Calculated properties

* hexagonal GeO$_2$, vacancy on the O sublattice adjacent to an Y atom occupying a Ge lattice site: DFT-r2SCAN (remark: a lower state of Y_Ge–v_O(+2) may be missing; Y_Ge can rearrange into a lower defect) binding energy (positive if they attract) (Y_Ge(0) + v_O(+2) → Y_Ge–v_O(+2)) 1.81 eV
* m-ZrO$_2$, Y atom occupying a Zr lattice site adjacent to an Al atom occupying a Zr lattice site: DFT-HSE06 (remark: the host may rearrange around Al_Zr–Y_Zr(0); the host may rearrange around Al_Zr(+1); the host may rearrange around Y_Zr(+1)) binding energy (positive if they attract) (Fermi level at the host's own trapped hole's level) 1.26 eV
* ZB GaAs, Si atom occupying an As lattice site adjacent to an O atom occupying an As lattice site: DFT-HSE06 binding energy (positive if they attract) (Fermi level at the valence band's top) 0.40 eV, binding energy (positive if they attract) (Fermi level at mid-gap) 0.40 eV, binding energy (positive if they attract) (between neutral defects) 1.44 eV
* m-HfO$_2$, Li interstitial defect adjacent to an In atom occupying a Hf lattice site: DFT-r2SCAN (remark: some electrons of In_Hf–Li_i(-2) may be the host's own; some electrons of Li_i(-1) may be the host's own) binding energy (positive if they attract) (In_Hf(-1) + Li_i(-1) → In_Hf–Li_i(-2)) 0.24 eV